DFT results

HSE06 on r2SCAN geometries gives an O atom (bonded to 1 In and 3 Ga; to 1 In and 2 Ga without the defect; 2.72 Å from the defect) at interstitial H (charge -1; as H on metal; nearest metals Ga at 1.7 Å, Zn at 1.8 Å, Ga at 2.9 Å, Zn at 2.9 Å and Ga at 3.2 Å) in amorphous form of InGaZnO$_{4}$ (remark: such values missed their lab check; a learned potential made the glass; usually not the lowest form at this charge) a ¹⁷O quadrupole coupling constant (C_Q) of -1.42 MHz.